Simulation summary

1. F₆SnZn₂ in P6̄2m: SevenNet-0 (machine-learned potential) elastic modulus C44 18.90 GPa, Poisson's ratio (Voigt–Reuss–Hill average) 0.364, polycrystalline longitudinal elastic wave velocity vl 4.528 km s⁻¹, transverse elastic wave velocity in the polycrystal 2.092 km s⁻¹, Debye temperature ΘD from the average sound velocity 287.3 K
2. Al₆Sn₅ in R3̄c: MACE-MPA-0 (machine-learned potential) elastic modulus C44 7.59 GPa, Poisson's ratio (Voigt–Reuss–Hill average) 0.398, polycrystalline longitudinal elastic wave velocity vl 3.762 km s⁻¹, transverse elastic wave velocity in the polycrystal 1.547 km s⁻¹, Debye temperature ΘD from the average sound velocity 176.4 K
3. Mn₄Mo₅Nb in P4/mmm: PET-OMat-S (machine-learned potential) elastic modulus C44 58.08 GPa, Poisson's ratio (Voigt–Reuss–Hill average) 0.349, polycrystalline longitudinal elastic wave velocity vl 5.126 km s⁻¹, transverse elastic wave velocity in the polycrystal 2.470 km s⁻¹, Debye temperature ΘD from the average sound velocity 341.4 K
4. MgTiPt6 in P4/mmm: PET-OMat-S (machine-learned potential) elastic modulus C44 116.0 GPa, Poisson's ratio (Voigt–Reuss–Hill average) 0.305, polycrystalline longitudinal elastic wave velocity vl 4.432 km s⁻¹, transverse elastic wave velocity in the polycrystal 2.349 km s⁻¹, Debye temperature ΘD from the average sound velocity 314.3 K